1. PtS2 (platinum disulphide), 2D slab, cell parameters taken from PtSe2: DFT-HSE06 calculated VBM–CBM gap 2.16 eV
2. Pb2SbNbO6 in Amm2: RPBE reciprocal of the direction-averaged inverse hole effective mass 0.478 m0